First-principles data

* antifluorite Li2Te (Fm-3m), carriers: holes: full matrix elements in PBEsol, on HSE06's bands hole mobility calculated with full matrix elements 48 cm²/(V s)
* PbAu₂Cl₈ (lead gold chloride) (I422): full matrix elements in PBEsol, on HSE06's bands hole mobility calculated with full matrix elements 2 cm²/(V s)